Si(100)-(2×1) with 0.5 ML OH and 0.5 ML H, one of each on every dimer, OH on the same side of every dimer in the row, recoil ejection of SiH from the surface, SiH group with 3 Si–Si bonds to the solid and its Si at 2.04 Å below the outermost atom, launched as a whole along the outward normal, 1.18 nm² surface cell, T = 0 K / r2SCAN / ⟨d(Si-Si)⟩ to the surface before the kick 2.37 Å / initial Si-H bond length within the group 1.49 Å / net Bader charge on the group before the kick -0.04 e